Task: estimate the vdW-DF-C09 result for TiVMoTe6 in Cm, No. 8 (remark: doubtful: the cell and its end members may not have kept one structure).
Answer: alloy formation enthalpy from the C2/m parent compounds V2MoTe6 and Ti2MoTe6 3.292 meV/atom